[r²SCAN] alpha-Sm2S3 [Pnma] (remark: 4f levels left out): density = 5.75 g/cm³ [experiment: density 5.87 g/cm³ (type A)]